{"formula": "initially bare Pd(111), after adsorbing 15.3 O per nm²", "case": "0.79 nm² cell", "xc": "r2SCAN+rVV10", "remark": "a rebuilt layer, which a real surface needn't reach; from a provisional projection; its electronic state is in doubt; r2SCAN+rVV10's magnetism here may be an artefact", "ICOHP_avg(O–Pd) for introduced O bound to 4 Pd (the highest of them more than 0.6 Å above that O) [eV]": -2.70, "mean O–Pd bond index ICOBI for added O located more than 0.6 Å below the topmost of its 4 bonded Pd": 0.33}